DFT results

CoFeRhV (I4̄m2) by r2SCAN + spin-orbit coupling => MAE/V 0.31 MJ/m³, magnetic anisotropy ΔE 0.032 meV per magnetic atom, magnetic anisotropy field HK 1.0 T, hardness parameter κ 0.80, theoretical maximum energy product 118 kJ/m³
V2CrIr9 (P4/mmm) by r2SCAN + spin-orbit coupling => MAE/V 1.80 MJ/m³, magnetic anisotropy ΔE 1.9 meV per magnetic atom
ordered Sr₀.₅Ca₀.₅Ni₅ (Pmmm) by r2SCAN + spin-orbit coupling => MAE/V 0.91 MJ/m³, magnetic anisotropy ΔE 0.094 meV per magnetic atom, magnetic anisotropy field HK 6.5 T, hardness parameter κ 3.03, theoretical maximum energy product 25 kJ/m³
Fe5NiIr4 (P4/mmm) by r2SCAN + spin-orbit coupling => MAE/V 7.23 MJ/m³, magnetic anisotropy ΔE 1.2 meV per magnetic atom
Ni12InSn3 (P4/mmm) by r2SCAN + spin-orbit coupling => MAE/V 0.022 MJ/m³, magnetic anisotropy ΔE 0.0055 meV per magnetic atom
MnNbPd₆ (P4/mmm) by r2SCAN + spin-orbit coupling => MAE/V -0.13 MJ/m³, magnetic anisotropy ΔE -0.10 meV per magnetic atom
Co₆NiTi₅ (Immm) by r2SCAN + spin-orbit coupling => MAE/V 0.038 MJ/m³, magnetic anisotropy ΔE 0.0052 meV per magnetic atom, magnetic anisotropy field HK 0.23 T, hardness parameter κ 0.52, theoretical maximum energy product 36 kJ/m³
CCrGeV (P3̄m1) by r2SCAN + spin-orbit coupling => MAE/V -0.31 MJ/m³, magnetic anisotropy ΔE -0.091 meV per magnetic atom
C14H28MnN2O12S2 (P-1) by r2SCAN + spin-orbit coupling => MAE/V 0.0032 MJ/m³, magnetic anisotropy ΔE 0.011 meV per magnetic atom
La2MgCo9 (R3m) by r2SCAN + spin-orbit coupling => MAE/V 2.64 MJ/m³, magnetic anisotropy ΔE 0.33 meV per magnetic atom, magnetic anisotropy field HK 7.8 T, hardness parameter κ 2.14, theoretical maximum energy product 144 kJ/m³
MgMnBr6 (P-31m) by r2SCAN + spin-orbit coupling => MAE/V 0.13 MJ/m³, magnetic anisotropy ΔE 0.19 meV per magnetic atom
MnPd₁₂Pt₃ (P4/mmm) by r2SCAN + spin-orbit coupling => MAE/V -0.54 MJ/m³, magnetic anisotropy ΔE -0.81 meV per magnetic atom